DFT results

the Σ57 (774)[1-10] symmetric tilt grain boundary in bcc Mo was studied in DFT-r2SCAN, where its closest Mo-Mo approach equals 2.39 Å.
Within DFT-r2SCAN, the MoP (22-45) twin boundary (WC type) is found to have a closest Mo-Mo approach of 2.82 Å, a nearest-neighbour Mo–P spacing (minimum) of 2.33 Å and a closest P-P approach of 2.42 Å.